First-principles data

(010) monoclinic ordered AlAs0.75Sb0.25 surface [Cm, No. 8], thickness t = 10.3 Å; PBEsol; surface energy γ 0.72 J/m^2
(10-10) wurtzite AlSb surface, thickness t = 3.8 Å; HSE06@PBE; calculated bandgap 2.48 eV; vs experimental value: bulk AlSb (phase not stated): band gap 1.6 eV (indirect, conduction minimum near X)
(100) C54 TiSi2 surface [Fddd, No. 70], thickness t = 6.0 Å; PBEsol; surface energy γ 2.40 J/m^2
Pb2SSe [P4mm], Al substituting for Pb (next to 2 S and 4 Se), 1 in 16; PBEsol; cell length a 4.220 Å; cell parameter along the c axis 5.998 Å; mean dopant–neighbour distance over the 6 closest atoms 2.682 Å; volumetric strain based on volume per atom -1.515 %
(010) monoclinic ordered Sn0.5Ge0.5Te surface [Cm, No. 8], thickness t = 8.6 Å; PBEsol; ionisation energy 4.50 eV
monoclinic Zn5SSe2Te2 [Cm, No. 8]; PBEsol; cell length a 7.056 Å; cell parameter along the b axis 4.074 Å; cell parameter along the c axis 16.77 Å
(010) orthorhombic ordered Sr0.5Ca0.5H2 surface [Pmc2_1, No. 26], thickness t = 20.8 Å; HSE06+D3(BJ); CBM depth below vacuum 1.00 eV
trigonal Ti3SnS8 [P-3m1, No. 164]; optB88-vdW; electronic DOS in a window of about ±0.4 eV centered on the Fermi energy 0.208 states/eV per atom
hexagonal NbMnGe [P-62m, No. 189]; r2SCAN; magnetic moment per atom 0.94 Bohr magnetons per atom
trigonal WSSe [P-3m1, No. 164], free-standing 2D crystal, 1-layer; PBE+D3(BJ); mh* (harmonic average over directions) 0.472 m_e
(010) orthorhombic FeCoB2 surface [Pmc2_1, No. 26], thickness t = 11.7 Å; PBEsol; electronic DOS in a window of about ±0.2 eV centered on the Fermi energy 0.726 states/eV per atom; spin polarisation of the electronic states near the Fermi level -39.69 %; largest on-site spin moment 2.000 Bohr magnetons
monoclinic ZrSnSe4 [P2/m, No. 10], free-standing 2D crystal, thickness of 2 layers; PBEsol; work function Φ 5.85 eV
orthorhombic ordered Sn0.75Ge0.25O2 [Pmmm, No. 47], neutral tin-site vacancy (V(Sn)) (site 3 of 3), 24-atom simulation cell, with respect to the elemental phases; PBEsol; E_form 12.33 eV
rhombohedral ZnInAlS4 [R3m, No. 160]; PBE (remark: without LO-TO splitting); highest optical phonon frequency at Γ 442 cm⁻¹
(110) tetragonal CrCo surface [P4/mmm, No. 123], thickness t = 5.2 Å; PBEsol (remark: doubtful); electronic DOS in a window of about ±0.2 eV centered on the Fermi energy 1.664 states/eV per atom
trigonal MoSeTe [P-3m1, No. 164]; LDA; volume per atom 21.5 Å³/atom